Computed values

Calculations on an ordered monolayer of the sulfonic acid C6H6O3S (R-SO3H → RSO3* + H*, R = phenyl, H* on a surface anion) on bare rutile TiO2(110) (3.49 molecules per nm², 2 per cell) with rev-vdW-DF2 (remark: not checked against measurements; sensitive to the slab's thickness) yield a reaction energy per molecule (from the uncoated surface and the gas, negative if favourable) of -2.15 eV and a reaction energy per area (from the uncoated surface and the gas, negative if favourable) of -7.5 eV/nm².
Calculations on an ordered monolayer of the thiol C6H6S (R-SH → RS* + ½ H2, R = phenyl) on uncoated θ-TaN(0001) whose outermost layer is Ta (grafting density 4.48 molecules/nm², 2 per simulation cell) with rev-vdW-DF2 (remark: not checked against measurements; the uncoated surface has a lower, rebuilt form; a ring has leant over, and binds through its carbons) yield a reaction energy per molecule (from the uncoated surface and the gas, negative if favourable) of -3.40 eV and a reaction energy per area (from the uncoated surface and the gas, negative if favourable) of -15.3 eV/nm².
With BEEF-vdW on rev-vdW-DF2 geometries, we obtain for an ordered monolayer of the sulfonic acid C4H10O3S (R-SO3H → RSO3* + H*, R = butyl, H* on a surface anion) on clean alpha-Al₂O₃ (11̄02) (grafting density 2.74 molecules/nm², 2 per simulation cell) (remark: not checked against measurements) a reaction energy per molecule (from the uncoated surface and the gas, negative if favourable) of -3.16 eV.
With optB88-vdW on rev-vdW-DF2 geometries, we obtain for an ordered monolayer of the thiol C2H6S (R-SH → RS* + H*, R = ethyl, H* on a surface anion) on pristine AlN(101̄0) (grafting density 2.59 molecules/nm², 2 per simulation cell) (remark: not checked against measurements) a reaction energy per molecule (from the uncoated surface and the gas, negative if favourable) of -3.21 eV.
Calculations on an ordered monolayer of the sulfonic acid C10H5F17O3S (R-SO3H → RSO3* + ½ H2, R = 1H,1H,2H,2H-perfluorodecyl) on pristine RuAl(110) (grafting density 2.66 molecules/nm², 1 per simulation cell) with rev-vdW-DF2 (remark: not checked against measurements; r2SCAN+rVV10's magnetism here may be an artefact) yield a reaction energy per molecule (from the uncoated surface and the gas, negative if favourable) of -2.31 eV, a reaction energy per area (from the uncoated surface and the gas, negative if favourable) of -6.1 eV/nm² and a work function of the uncoated surface of 4.94 eV.
Calculations on an ordered monolayer of the phosphonic acid C10H6F17O3P (R-PO(OH)2 → RPO3H* + ½ H2, R = 1H,1H,2H,2H-perfluorodecyl) on bare WC(0001), ending in W (grafting density 3.42 molecules/nm², 1 per simulation cell) with BEEF-vdW on rev-vdW-DF2 geometries (remark: not checked against measurements) yield a reaction energy per molecule (from the uncoated surface and the gas, negative if favourable) of -3.05 eV and a work function of the uncoated surface of 5.09 eV.
Calculations on an ordered monolayer of the sulfonic acid C10H5F17O3S (R-SO3H → RSO3* + H*, R = 1H,1H,2H,2H-perfluorodecyl, H* on a surface anion) on unpassivated (101̄0) face of wurtzite ZnO (grafting density 2.98 molecules/nm², 1 per simulation cell) with rev-vdW-DF2 (remark: not checked against measurements) yield a reaction energy per molecule (from the uncoated surface and the gas, negative if favourable) of -3.42 eV and a reaction energy per area (from the uncoated surface and the gas, negative if favourable) of -10.2 eV/nm².
With rev-vdW-DF2, we obtain for an ordered monolayer of the sulfonic acid C8H18O3S (R-SO3H → RSO3* + H*, R = octyl, H* on a surface anion) on pristine GaN(101̄0) (grafting density 4.06 molecules/nm², 2 per simulation cell) (remark: not checked against measurements) a reaction energy per molecule (from the uncoated surface and the gas, negative if favourable) of -4.01 eV and a reaction energy per area (from the uncoated surface and the gas, negative if favourable) of -16.3 eV/nm².
Calculations on an ordered monolayer of the alkyne C6H10 (Ge-H* + R-C≡CH → Ge-CH=CHR*, R = butyl) on H-passivated Ge(111) surface with one H per top-layer Ge (grafting density 4.81 molecules/nm², 2 per simulation cell) with BEEF-vdW on rev-vdW-DF2 geometries (remark: not checked against measurements) yield a reaction energy per molecule (from the uncoated surface and the gas, negative if favourable) of -1.98 eV.
Calculations on an ordered monolayer of the alcohol C18H38O (R-OH → RO* + ½ H2, R = octadecyl) on bare Ta(110) surface (grafting density 4.35 molecules/nm², 1 per simulation cell) with BEEF-vdW on rev-vdW-DF2 geometries (remark: not checked against measurements) yield a reaction energy per molecule (from the uncoated surface and the gas, negative if favourable) of -3.19 eV and a work function of the uncoated surface of 5.01 eV.
With r2SCAN+rVV10 on rev-vdW-DF2 geometries, we obtain for an ordered monolayer of the phosphonic acid C6H7O3P (R-PO(OH)2 → RPO3H* + ½ H2, R = phenyl) on bare Pd(111) surface (grafting density 3.81 molecules/nm², 2 per simulation cell) (remark: not checked against measurements; r2SCAN+rVV10's magnetism here may be an artefact) a reaction energy per molecule (from the uncoated surface and the gas, negative if favourable) of -1.59 eV and a work function of the uncoated surface of 5.35 eV.
Calculations on an ordered monolayer of the carboxylic acid C7H5F9O2 (R-COOH → RCOO* + H*, R = 1H,1H,2H,2H-perfluorohexyl, H* on a surface anion) on adsorbate-free monoclinic HfO₂(1̄11) surface (grafting density 2.29 molecules/nm², 1 per simulation cell) with rev-vdW-DF2 (remark: not checked against measurements) yield a reaction energy per molecule (from the uncoated surface and the gas, negative if favourable) of -2.96 eV and a reaction energy per area (from the uncoated surface and the gas, negative if favourable) of -6.8 eV/nm².
Calculations on an ordered monolayer of the phosphonic acid C4H11O3P (R-PO(OH)2 → RPO3H* + ½ H2, R = butyl) on bare Cu(110) (3.19 molecules per nm², 2 per cell) with optB88-vdW on rev-vdW-DF2 geometries (remark: not checked against measurements; a thicker slab binds a little more weakly) yield a reaction energy per molecule (from the uncoated surface and the gas, negative if favourable) of -2.34 eV.
Calculations on an ordered monolayer of C6H6O (R-OH → RO* + ½ H2, R = phenyl) on bare Au(111) surface (grafting density 3.92 molecules/nm², 2 per simulation cell) with BEEF-vdW on rev-vdW-DF2 geometries (remark: not checked against measurements; without the herringbone reconstruction) yield a reaction energy per molecule (from the uncoated surface and the gas, negative if favourable) of 0.81 eV and a work function of the uncoated surface of 5.39 eV.
Calculations on an ordered monolayer of the carboxylic acid C5H10O2 (R-COOH → RCOO* + H*, R = butyl, H* on a surface anion) on pristine RuO₂(110) (grafting density 3.4 molecules/nm², 2 per simulation cell) with rev-vdW-DF2 (remark: not checked against measurements; r2SCAN+rVV10's magnetism here may be an artefact; without spin, though the layer may be magnetic) yield a reaction energy per molecule (from the uncoated surface and the gas, negative if favourable) of -2.63 eV and a reaction energy per area (from the uncoated surface and the gas, negative if favourable) of -8.9 eV/nm².
With rev-vdW-DF2, we obtain for an ordered monolayer of the sulfonic acid C8H18O3S (R-SO3H → RSO3* + ½ H2, R = octyl) on bare Rh(111) surface (grafting density 4.6 molecules/nm², 2 per simulation cell) (remark: not checked against measurements) a reaction energy per molecule (from the uncoated surface and the gas, negative if favourable) of -1.72 eV, a reaction energy per area (from the uncoated surface and the gas, negative if favourable) of -7.9 eV/nm² and a work function of the uncoated surface of 5.46 eV.
Calculations on an ordered monolayer of the alkyne C8H6 (R-C≡CH → RCC* + ½ H2, R = phenyl) on pristine NiAl(110) (grafting density 4.33 molecules/nm², 2 per simulation cell) with rev-vdW-DF2 (remark: not checked against measurements) yield a reaction energy per molecule (from the uncoated surface and the gas, negative if favourable) of -1.48 eV, a reaction energy per area (from the uncoated surface and the gas, negative if favourable) of -6.4 eV/nm² and a work function of the uncoated surface of 4.89 eV.
With r2SCAN+rVV10 on rev-vdW-DF2 geometries, we obtain for an ordered monolayer of the phosphonic acid C6H2F5O3P (R-PO(OH)2 → RPO3H* + H*, R = pentafluorophenyl, H* on a surface anion) on uncoated rutile-phase SnO₂(110) (grafting density 3.11 molecules/nm², 2 per simulation cell) (remark: not checked against measurements; sensitive to the slab's thickness; protons moved, so the layer isn't quite the equation's product) a reaction energy per molecule (from the uncoated surface and the gas, negative if favourable) of -4.01 eV.
With optB88-vdW on rev-vdW-DF2 geometries, we obtain for an ordered monolayer of the carboxylic acid C8H8O2 (R-COOH → RCOO* + ½ H2, R = benzyl) on bare W(110) surface (grafting density 3.54 molecules/nm², 1 per simulation cell) (remark: not checked against measurements) a reaction energy per molecule (from the uncoated surface and the gas, negative if favourable) of -2.88 eV.
Calculations on an ordered monolayer of the amine C18H39N (R-NH2 → RNH2*, R = octadecyl) on bare Ti(0001) surface (grafting density 4.49 molecules/nm², 1 per simulation cell) with r2SCAN+rVV10 on rev-vdW-DF2 geometries (remark: not checked against measurements; r2SCAN+rVV10's magnetism here may be an artefact; without spin, though the layer may be magnetic) yield a reaction energy per molecule (from the uncoated surface and the gas, negative if favourable) of -2.71 eV.
With r2SCAN+rVV10 on rev-vdW-DF2 geometries, we obtain for an ordered monolayer of the amine C8H19N (R-NH2 → RNH2*, R = octyl) on bare Re(0001) (5.08 molecules per nm², 1 per cell) (remark: not checked against measurements) a reaction energy per molecule (from the uncoated surface and the gas, negative if favourable) of -1.58 eV and a work function of the uncoated surface of 5.16 eV.
Calculations on an ordered monolayer of the sulfonic acid C12H26O3S (R-SO3H → RSO3* + ½ H2, R = dodecyl) on bare Ni(111) surface (grafting density 3.21 molecules/nm², 1 per simulation cell) with rev-vdW-DF2 (remark: not checked against measurements) yield a reaction energy per molecule (from the uncoated surface and the gas, negative if favourable) of -1.98 eV, a reaction energy per area (from the uncoated surface and the gas, negative if favourable) of -6.4 eV/nm² and a work function of the uncoated surface of 5.38 eV.
With r2SCAN+rVV10 on rev-vdW-DF2 geometries, we obtain for an ordered monolayer of the phosphonic acid C11H25O3P (R-PO(OH)2 → RPO3H* + ½ H2, R = undecyl) on bare Al(111) (4.84 molecules per nm², 1 per cell) (remark: not checked against measurements; a thicker slab binds a little more weakly) a reaction energy per molecule (from the uncoated surface and the gas, negative if favourable) of -3.34 eV.
Calculations on an ordered monolayer of the aminosilane C10H12F5NSi (O-H* + R-SiMe2(NMe2) → O-SiMe2R* + HNMe2, R = pentafluorophenyl) on β-Si3N4(0001) with 6.0 OH and 6.0 NH per nm² (2 molecules per nm², 1 per cell) with r2SCAN+rVV10 on rev-vdW-DF2 geometries (remark: not checked against measurements; the uncoated surface has a lower, rebuilt form) yield a reaction energy per molecule (from the uncoated surface and the gas, negative if favourable) of -1.24 eV.